Simulation summary

| compound | case | theory | remark | maximum Cl-Si bond length within the adsorbate [angstrom] |
|---|---|---|---|---|
| SiCl4 adsorbed on Si-terminated tetragonal MoSi2(112) precovered with 14.5 F per nm² | 1.24 nm² cell | rev-vdW-DF2 | the surface itself rearranges; the layer has a lower arrangement that the search missed; may include a further rebuilding of the surface | 2.06 |